DFT results

barium strontium fluoride (BaSr₃F₈) (No. 221) by PBEsol+D3(BJ) -> calculated band gap 6.3 eV
Ba6GeN2Te (P-6m2) by HSE -> calculated band gap 0.6 eV
zinc lead oxide (ZnPb₂O₃), 2D sheet by HSE -> calculated band gap 3.3 eV
Mo₂HfCN₂ (No. 139) by SCAN -> calculated band gap 0.0 eV
Al₄TeSe₂S (No. 156) by HSE -> calculated band gap 1.2 eV
hafnium zirconium oxide (HfZrO₄) (No. 115), biaxially strained by +1.6% in the (001) plane by GW (G0W0 from PBE) -> calculated band gap 5.5 eV
tungsten vanadium nitride (W₄VN₅) (No. 87), 4.5 GPa by DFT-LDA -> calculated band gap 0.0 eV
Zn₆S₅Se (No. 156) by PBE+D3(BJ) -> calculated band gap 1.5 eV
epsilon-AuSn₂, (001) in-plane biaxial strain of +1.5%, no out-of-plane cell relaxation by GGA-PBE -> calculated band gap 0.0 eV; vs experiment: unstrained AuSn2 (Pbca): band gap 0 eV (a metal, no gap)
Pt-Fe compound PtFe₂ (No. 164) by GGA-PBE -> calculated band gap 0.0 eV
sodium indium tungsten oxide (NaInW₂O₈) (No. 3) by GGA-PBEsol -> calculated band gap 3.0 eV
In₇GaTe₄Se₄ (No. 6), -2% uniaxial strain parallel to [100] by PBE0@PBE -> calculated band gap 1.4 eV
gallium aluminum arsenide (GaAlAs₂) (No. 156) by HSE06@PBE -> calculated band gap 1.5 eV
PbCaZr2O6 (P4/mmm) by HSE06@PBE -> calculated band gap 4.3 eV
Sb₂SeTe₂, 2D sheet, in-plane εxx = εyy = +0.8% by HSE06@PBE -> calculated band gap 1.1 eV
scandium indium nitride (Sc₃InN₄) (No. 12) by HSE -> calculated band gap 2.1 eV
B1 CaSe by MS2 -> calculated band gap 2.5 eV; vs experiment: band gap 3.85 eV (NaCl structure, 2 K, indirect, X-Gamma)
Cd₂STe (No. 156), biaxially strained by +1% in the (0001) plane by B3LYP -> calculated band gap 1.1 eV
CsNaF2 (R-3m), +1.5% biaxial strain in the (0001) plane by revPBE -> calculated band gap 5.3 eV
Sn₄S₇Se (No. 160), biaxially strained by +3.6% in the (0001) plane by WC -> calculated band gap 0.7 eV
Zn₂SnGeO₆ (No. 12), +1% uniaxial strain parallel to [001] by r²SCAN -> calculated band gap 2.1 eV
Ag₄SrSe₂I₂ (No. 123) by HSE06@PBE -> calculated band gap 1.9 eV
3C-SiC (F-43m), +1% biaxial strain in the (001) plane by GGA-PBE -> calculated band gap 1.3 eV; vs experiment: unstrained SiC (3C, zincblende, F-43m): band gap 2.4 eV (298 K)
yttrium aluminum oxide (YAlO₃) (No. 167) by PBE0 -> calculated band gap 7.6 eV